Calculated properties

- gaseous GeEtCl3⁺, doublet, cation of: trichloro(ethyl)germane: ωB97X-D3(BJ) ZPE 1.850 eV
- gaseous Ta(CF3)F4⁻, doublet, anion of: tetrafluoro(trifluoromethyl)tantalum: ωB97X-D3(BJ) ZPE 0.557 eV
- gaseous WOCl4(AsH3)⁺, doublet, in loosely held pieces, cation of: (arsine)tetrachlorooxotungsten: ωB97X-D3(BJ) (remark: DFT may falsely share the charge between the ion's pieces) ZPE 0.911 eV
- gaseous CoS2, name: cobalt disulfide: ωB97X-D3(BJ) (remark: a ground state's spin is unsure) ZPE 0.060 eV
- gaseous AsOI⁻, doublet, anion of: iodooxoarsenic: ωB97X-D3(BJ) ZPE 0.080 eV
- gaseous WHF, name: fluorohydridotungsten: ωB97X-D3(BJ) ZPE 0.192 eV
- gaseous AlF2⁻, singlet, anion of: aluminium difluoride: ωB97X-D3(BJ) ZPE 0.095 eV
- gaseous AlCl2(NMe3), name: dichloro(trimethylamine)aluminium: ωB97X-D3(BJ) ZPE 3.479 eV
- gaseous ZrCl2(NEt2)⁺, singlet, rearranged, cation of: dichloro(diethylamido)zirconium: ωB97X-D3(BJ) ZPE 3.868 eV
- gaseous Fe(dmbd)⁻, sextet, anion of: (2,3-dimethylbutadiene)iron: ωB97X-D3(BJ) (remark: a ground state's spin is unsure; the ion may have a lower form) ZPE 3.815 eV
- gaseous Ni(CO)3(py)⁺, doublet, cation of: tricarbonyl(pyridine)nickel: ωB97X-D3(BJ) ZPE 3.115 eV
- gaseous Zn(OH)(iPr-amd)⁻, doublet, anion of: (N,N'-diisopropylacetamidinato)(hydroxo)zinc: ωB97X-D3(BJ) (remark: the ion is at best metastable) ZPE 6.971 eV
- gaseous Ru(allyl)Br⁺, quartet, cation of: (allyl)bromoruthenium: ωB97X-D3(BJ) (remark: a ground state's spin is unsure) ZPE 1.955 eV
- gaseous SiCl2⁺, doublet, cation of: silicon dichloride: ωB97X-D3(BJ) ZPE 0.092 eV
- gaseous AlH3(AsH3)⁻, doublet, in loosely held pieces, anion of: (arsine)trihydridoaluminium: ωB97X-D3(BJ) ZPE 1.069 eV, lowest harmonic vibrational wavenumber 15 1/cm, highest vibrational frequency in the harmonic approximation 2252 1/cm
- gaseous ReO2Cl⁻, doublet, anion of: chlorodioxorhenium: ωB97X-D3(BJ) ZPE 0.182 eV